* BiGeTe3 (Cmc21, no. 36), temperature: 900, bands: hse06: Boltzmann transport at a constant relaxation time (r²SCAN's bands fitted to HSE06's, with spin-orbit coupling) undoped Seebeck coefficient at 900 K -96 uV/K